DFT results

| Formula | Space group | Method | Compression modulus [GPa] |
|---|---|---|---|
| thallium(I) metavanadate (TlVO3) | P-1 | r²SCAN | 22 |
| NaScSnO4 | P21/c | r²SCAN | 129 |
| HfNbC2 | P4/mmm | r²SCAN | 279 |
| Li2BeGeTe4 | I-4 | r2SCAN+rVV10 | 33 |
| ordered Sr0.25Ca0.75O | Pm-3m | r²SCAN | 109 |
| D0a TaNi3 | - | r²SCAN | 244 |
| Lu6Os6Ga16Si | Fm-3m | r²SCAN | 112 |
| Cs20Li2Ag8BiTa9Te40 | F222 | r2SCAN+rVV10 | 15 |
| NdCuZn | Pnma | r²SCAN | 71 |
| SrPd2As2 | P4/nmm | r²SCAN | 96 |
| MgNiGeO4 | Imma | r²SCAN | 193 |
| KZr2Se4 | Pnma | r2SCAN+rVV10 | 59 |